{"compound": "LaNa2NdSe4", "space_group": "P2/m", "method": "r2SCAN+rVV10", "V_zz(La) [×10²¹ V/m²]": 2.90, "η of the EFG at La": 0.07, "La quadrupolar coupling magnitude [MHz]": 14.5, "maximum lanthanum nuclear quadrupole resonance (NQR) frequency [MHz]": 3.10}
{"compound": "GaGe5La8", "space_group": "I-4", "method": "r2SCAN", "4p orbital population per Ga atom (occupied states)": 2.2, "band center ε_4p − E_F of occupied Ga states [eV]": -0.77, "4s orbital population per Ge atom (occupied states)": 1.4, "band center ε_4s − E_F of occupied Ge states [eV]": -7.47, "4p orbital population per Ge atom (occupied states)": 3.0, "band center ε_4p − E_F of occupied Ge states [eV]": -1.30}